Within r2SCAN+rVV10, Sr3OI3Cl [P-1] is found to have a density of 4.28 g/cm³, an energy above competing phases of 59 meV/atom and a cohesive energy of 4.19 eV/atom.
Within r2SCAN+rVV10, LiBeB2 [Cmcm] is found to have a density of 1.93 g/cm³, an energy above competing phases of 227 meV/atom, a cohesive energy of 4.49 eV/atom and a states at Fermi level of 0.15 per eV per atom.
CaFeZnAs2 [P21/c] was studied in r2SCAN, where its density equals 5.10 g/cm³ and its cohesive energy equals 3.45 eV/atom.
Within r2SCAN+rVV10, defect chalcopyrite mercury indium selenide is found to have a density of 6.20 g/cm³, an energy above competing phases of -22 meV/atom and a cohesive energy of 2.98 eV/atom. Measurements on HgIn2Se4 (I-4) find a density of 6.3 g/cm³ (defect chalcopyrite).